DFT results

r²SCAN gives Ca4Al6O12S (I-43m) a heat of formation of -3.25 eV/atom. r2SCANh gives tetragonal InMg2AgTe4 (I-42m, no. 121) a heat of formation of -0.76 eV/atom.